Simulation summary

the aqueous equilibrium [CeF4(H2O)4] ⇌ [CeF4(OH)(H2O)2]⁻ + H2O + H⁺ was studied in ωB97M-V/SMD//B3LYP-D4 with no outer waters and a literature proton hydration energy (remark: this method missed its lab check; the method's mean absolute error on like measurements is 4.1 log units), where its −log Ka at 25 °C equals 5.7 and its standard Gibbs free energy of reaction at 25 °C equals 32.7 kJ mol⁻¹.

RhCl(PF₃)₂* + Al* → Rh(PF₃)₂* + AlCl* on Rh(211) (5.6 Al/nm² precoverage) (A = 1.78 nm²) was studied in r2SCAN+rVV10//rev-vdW-DF2 (remark: the same calculation in rev-vdW-DF2 missed its lab check on clean surfaces' barriers; an adsorbed state may be short-lived; it may split as it lands; the slab's lower magnetic state isn't used), where its Ea relative to separately adsorbed reactants equals 0.03 eV.

The Ta-N pair (Ta on Ru's site and interstitial N) in Ru [P63/mmc] (96-site supercell, 3.63 Å apart, sharing 2 host neighbours, N beside 6 Ru) was studied in r2SCAN, where its shortest N-Ru interatomic distance equals 1.99 Å.

Within DD-PBE0 on HSE06 geometries, the gallium–oxygen complex (Ga_Si–Oᵢ) in 4H-SiC (4H polytype, charge 0, spin 1/2, on the quasi-cubic site of Si, about Cs symmetry, nucleus: C with 3 Si at 1.86 to 1.88 Å and 1 Ga at 1.96 Å, 3.11 Å from the atom with the most spin) is found to have an isotropic HFCC for ¹³C of 27.8 MHz, an axial component b of the carbon-13 hyperfine tensor (A∥ = a + 2b) of 5.00 MHz and a Voronoi spin population of the atom of 0.049 electrons.

Within r2SCAN on HSE06 geometries, vanadium replacing magnesium in rock-salt MgO (charge 0, spin 3/2, about Oh symmetry, nucleus: V with 6 O at 2.14 Å, part of the defect and with the most spin) is found to have a Voronoi spin population of the atom of 2.648 electrons.

Within HSE06, Sc on Hf's site next to Ti on Hf's site in HfO2 [Pca21] (charge 0, spin 1/2, about C1 symmetry, nucleus: O with 1 Ti at 2.03 Å and 2 Hf at 2.08 to 2.16 Å, 2.56 Å from the atom with the most spin) (remark: a lower, rearranged state exists; the electron may be partly the host's own) is found to have an a_iso(¹⁷O) of -10.2 MHz, a ¹⁷O dipolar hyperfine coupling T (A∥ = a_iso + 2T) of -11.1 MHz, an e²qQ/h for ¹⁷O of -1.67 MHz, an asymmetry parameter η of 0.64, a Voronoi spin population of the atom of 0.064 electrons and a s-projected spin magnetization within the atom's PAW sphere of 0.002 electrons.

a single iridium adatom on the clean (100) surface of silicon with a p(2×2) buckled-dimer reconstruction (including reactions with the surface) was studied in PBEsol (remark: the same calculation in r2SCAN+rVV10 missed its lab check; another search's cluster is lower in this method; it reacts with the surface, and a lower structure may well be missing), where its Eb = E_slab + E_atom − E_slab+atom equals 8.05 eV.

the cleavage of the V–O bond by aqueous HF₂⁻ in the VO(OH)₂-OVO(OH)₂ cluster model of V₂O₅ (microsolvated by 3 extra waters, 1 mol/L etchant, metal binds the entering ligand first) was studied in ωB97M-V/C-PCM//B3LYP-D4 (remark: this method missed its lab check; includes the metal's uptake of water; the metal may hold too few waters; forms with a further bridge, which can be much lower, were left out), where its relative Gibbs energy of TS1 (V-F bond forming and H transfer, 25 °C, separated reactants taken as zero) equals 29.2 kJ mol⁻¹, its ΔG(INT1) at 25 °C relative to separated reactants (scissile bond intact, incoming non-water ligand coordinated to the metal) equals -15.8 kJ mol⁻¹, its ΔG(separated reactants → Int2) at 25 °C, with the bond still intact and a new ligand other than water on the metal equals -13.1 kJ mol⁻¹ and its IM3 free energy (ΔG) measured from the separate reactants at 25 °C with a new group other than water attached to the metal before bond cleavage equals 8.0 kJ mol⁻¹.

Within r2SCAN, vacant Al site near the boundary between Al₂O₃ and Al₀.₂₅Ga₀.₇₅N(0001) (6.0 Å inside Al₀.₂₅Ga₀.₇₅N from its Ga-polar (0001) interface with Al₂O₃ (interface 1), bonded to 4 N) (remark: one site in one model; shallow levels aren't counted; the defect moves or rebonds away from this site) is found to have a most stable defect charge state with the Fermi energy at the valence-band maximum of Al₀.₂₅Ga₀.₇₅N of 3 e and a thermodynamically stable charge state at EF = E_CBM in Al₀.₂₅Ga₀.₇₅N of -3 e.

Within HSE06, the lanthanum–lanthanum complex (LaZr–LaZr) in zircon-type ZrSiO₄ (charge -1, spin 1/2, about Cs symmetry, nucleus: La with 8 O at 2.29 to 2.53 Å, part of the defect, 2.41 Å from the atom with the most spin) (remark: the isotropic part lacks core polarization) is found to have a ¹³⁹La isotropic hyperfine coupling constant of -44.4 MHz and a ¹³⁹La dipolar hyperfine term A_dip (A∥ = A_iso + 2A_dip) of 52.4 MHz.

Within HSE06 on r2SCAN geometries, a Ga atom (bonded to 4 O at 1.79 to 1.86 Å) in gallium zinc oxide (amorphous, 2 Ga per 1 Zn) (no defects, quench #8) (remark: such values missed their lab check; a learned potential made the glass) is found to have a C_Q (e²qQ/h) of ⁷¹Ga of 15.8 MHz.

Within r2SCAN+rVV10, the reaction Ge-H* + Hf(NEtMe)4 → Ge-NEtMe* + HfH(NEtMe)3 (ligand's swap with surface hydrogen) on Ge(100)-(2×1):H, one H per surface dimer atom (surface supercell of 1.28 nm²) (remark: not checked against measurements) is found to have an adsorption energy before reaction (negative if bound) of -0.86 eV, a reaction energy from separated reactants to separated products of 0.78 eV, an E(adsorbed products) − E(separated reactants), before desorption of -0.15 eV and a desorption energy E_des (gaseous product) of 0.93 eV.

Tungsten diffusion via vacancies in hexagonal MoC [P6̄m2, No. 187] (replacing molybdenum, with a molybdenum-site vacancy as its partner) was studied in r2SCAN, where its Bader atomic charge of tungsten in the transition-state configuration equals 1.72 e, its local magnetic moment on W in the transition state equals 0 μ_B, its transition-state relaxation volume equals 0.4 Å^3, its shortest W-C interatomic distance at the saddle point equals 1.97 Å and its shortest W-Mo interatomic distance at the saddle point equals 2.45 Å.

Within ωB97X-D3(BJ), the gas-phase formation of TiF₃I and HI from TiF₂I₂ and HF by protonolysis is found to have an entropy of reaction at 298 K and 1 bar of 2.7 J/(mol K) and a vibrational zero-point term in ΔrH of -6.2 kJ mol⁻¹.

An O atom (bonded to 3 In; 3.04 Å from the defect) at an O vacancy with one H 3.1 Å away (charge -1; as H on metal; the missing O was bonded to 4 In; the metals nearest to the vacant site are In at 1.7 Å, In at 1.9 Å, In at 2.2 Å, In at 3.1 Å and In at 3.7 Å) in amorphous In-Ga-Zn oxide (In:Ga:Zn = 10:1:1) was studied in r2SCAN (remark: such values missed their lab check; a learned potential made the glass; it may ionize in a larger cell; metals trap two of the electrons, and in HSE06 such forms are almost never as stable as charge +1), where its C_Q(¹⁷O) equals -4.16 MHz and its electric field gradient asymmetry parameter equals 0.86.

the gas-phase ligand exchange RhCl3 + GeH4 → RhHCl2 + GeH3Cl was studied in ωB97X-D3(BJ), where its length of the reacting Ge–H bond in the second reactant equals 1.53 Å, its MBO(Ge–H) for the reacting bond in the second reactant equals 0.96 and its q(Ge) (Hirshfeld, second reactant) equals 0.24 e.

The reaction H2 → H* + H* (dissociative adsorption) on bare Re(0001) surface (surface supercell of 1.05 nm²) was studied in r2SCAN+rVV10, where its ZPE shift of the forward reaction barrier, from the adsorbed state equals -0.09 eV, its zero-point vibrational energy (ZPVE) correction to the TS energy, relative to the separated reactants equals -0.01 eV, its ΔZPE_ads before reaction equals 0.09 eV and its ZPE correction to the reaction energy, separated reactants → product equals 0.10 eV.

Within HSE06, Ta on S's site in free-standing monolayer 2H-WS2 is found to have an upper limit of the stable charge-state range of 1 e and a most negative thermodynamically stable charge of 0.00 e.

a Ga vacancy near the interface of a HfO₂ layer on a GaN(0001) substrate (3.5 Å inside GaN from its Ga-polar (0001) interface with HfO₂ (interface 1), bonded to 4 N) was studied in HISS (remark: one site in one model; the defect moves or rebonds away from this site; includes a wider rearrangement of the stack; the same calculation in HSE06 missed its lab check), where its effective U for charge state +2 equals 1.01 eV.

Within r2SCAN+rVV10, a single Mg adatom on Zn(0001) is found to have a dTS(ad–Zn), shortest, lowest-barrier hop of 2.81 Å, a perpendicular height at the transition state for the most favourable hop, referenced to the clean surface's highest atom of 2.53 Å, a Bader charge at the saddle point for the most favorable hop of 0.57 e and an abs(μ_spin) on the adatom (Hirshfeld, easiest-hop saddle) of 0.00 μ_B.

Within r2SCAN+rVV10//rev-vdW-DF2, the reaction CH3OH* → CH3O* + H* on Mo(321) precovered with 1.2 C6H6 per nm² (1.67 nm² cell) (remark: the same calculation in rev-vdW-DF2 missed its lab check on clean surfaces' barriers) is found to have an energy barrier for the surface reaction from the adsorbed initial state of 0.37 eV and a reverse barrier height, Eb,rev, from products at infinite separation on the surface of 2.37 eV.

Within r2SCAN, substitutional Si on the Co site at the CSL interface of B20-type CoSi(001) against O-terminated α-quartz SiO₂(0001) (in place of the most compressed Co, antisite density 1 per 1.54 nm², commensurate at 8:7 surface cells, rotated through 0°, SiO₂ lattice strained by 2.9% and 1.8%) (remark: not checked against measurements; an idealized interface, with no sites tried inside the SiO2; the partner has distorted; r2SCAN probably overstates its magnetism; the host has moments that may be an artifact; the interface was relaxed in a higher electronic state) is found to have a bulk-to-segregation-site energy difference for the solute, substitutional in bulk CoSi as reference (negative = exothermic segregation) of -0.23 eV.

a rearranged form of amorphous SiO2 with free OH, after adsorbing 5.5 HCl per nm² (1.45 nm² cell) was studied in r2SCAN+rVV10 (remark: a rebuilt layer, which a real surface needn't reach; one patch of a glass that a learned potential made), where its average Bader charge on surface O atoms with 1 added H, after surface modification equals -1.48 e, its mean O–Si back-bond length before modification, for back bonds that stay intact, surface O bonded to 1 of the added H equals 1.631 Å and its average backbond length to Si after the modification for surface O bound to 1 of the added H (intact backbonds only) equals 1.625 Å.

The Ti-Ti pair (Ti on Co's site) in cubic Co [Fm3̄m, No. 225] (periodic simulation cell of 108 sites) was studied in PBEsol on rescaled r2SCAN geometries (remark: the same calculation in r2SCAN missed its lab check on indium's pairs in Cu and Ag), where its E_bind for the most energetically favourable geometry found (positive if bound) equals 0.052 eV.

Within LAK on r2SCAN geometries, an In atom (bonded to 5 O; 3.66 Å from the defect) at interstitial H (charge +1; as a hydroxyl; nearest metals Ga at 2.4 Å, Zn at 2.4 Å, Ga at 2.9 Å, Zn at 3.0 Å and In at 3.3 Å) in amorphous InGaZnO_x (In/Ga/Zn molar ratio 2/1/2) (remark: such values missed their lab check, which had only other elements; a learned potential made the glass) is found to have an indium-115 quadrupolar coupling C_Q of 124 MHz.

the polar Pca2₁ phase of Hf₀.₇₅Zr₀.₂₅O₂ with 6.25 cat.% Gd and compensating vacancies on 1.56% of O sites (stress-free cell, one SQS of composition Hf₂₃Zr₇Gd₂O₆₃, uniform +P to -P reversal, polar ↔ spacer layers) was studied in HSE06 on r2SCAN+rVV10 geometries (remark: 4f levels left out), where its calculated E_gap (at the transition state) equals 5.35 eV.

The oxygen–vacancy complex (ON–VB) in cubic BN [F4̄3m, No. 216] (charge +1, spin 3/2, about C3v symmetry, nucleus: N with 4 B at 1.56 to 1.57 Å, 2.41 Å from the atom with the most spin, mean of 6 alike) was studied in HSE06 (remark: a state with opposed spins is lower; not HSE06's ground state), where its ¹⁴N isotropic hyperfine coupling constant equals 2.65 MHz, its axial part b of the ¹⁴N hyperfine interaction (A∥ = a_iso + 2b) equals 1.13 MHz, its ¹⁴N nuclear quadrupole coupling constant equals 0.42 MHz, its asymmetry parameter η equals 0.04, its Voronoi spin population of the atom equals 0.052 electrons and its s-projected spin magnetization within the atom's PAW sphere equals 0.004 electrons.

Within r2SCAN, β-Ga₂O₃ (space group C2/m) doped with 9.5×10²⁰ cm⁻³ Ta substituting for 2.5% of the Ga (neutral dopant in a periodic supercell, site coordinated by 6 O, undoped r2SCAN lattice parameters, Cs site symmetry, without SOC) (remark: not checked against measurements) is found to have an electron–dopant scattering potential (rms matrix element × cell volume) for states 0.67 Å⁻¹ apart and 1.19 eV from the band edge of 14 eV Å³.

Cr on Co's site in CoSi2 [Fm-3m] (rich limits set by the pure elements or spontaneous vacancies, ignoring other compounds) was studied in PBEsol on r2SCAN geometries (remark: not checked against measurements), where its Cr impurity formation energy in the Co-rich limit, referenced to bulk Cr equals 2.65 eV and its Cr impurity formation energy in the Si-rich limit, referenced to bulk Cr equals 0.91 eV.

O at an interstitial site in amorphous Ga-Zn oxide (Ga:Zn = 1:1 at. ratio) (at a site where it rests at charge 0 as a peroxide ion, with O bonded to Zn at 1.96 Å, Zn at 2.07 Å, and O bonded to Zn at 2.03 Å, Zn at 2.16 Å, Zn at 2.19 Å, Zn at 2.42 Å) was studied in r2SCAN (remark: a learned potential made the glass; not checked against measurements, and a related check on crystals missed; one site in one model; may include the glass's own relaxation), where its (0/2-) level relative to the valence band maximum equals 0.16 eV.

The nitrogen–vacancy complex (Nᵢ–v_Al) in tetragonal TiAl₃ [I4/mmm, No. 139] (vacant Al 2b site, D0_22 (TiAl3-type) lattice) was studied in r2SCAN (remark: not checked against measurements), where its formation energy above that of the most favorable N site, at the Al-rich extreme where the formation energy of a native defect falls to zero equals 1.66 eV, its formation energy above that of the most favorable N site, at the Ti-rich extreme where the formation energy of a native defect falls to zero equals 1.00 eV and its relative formation energy of N (most stable site = 0) at chemical potentials midway between the two limits equals 1.33 eV.

Within PBE0-D3(BJ)//ωB97X-D3(BJ), the gas-phase ligand exchange Ni(CH2CHCH2)Cp + SiF4 → NiCpF + SiF3CH2CHCH2 (remark: not checked against measurements) is found to have a 298 K reaction enthalpy of 110.0 kJ mol⁻¹.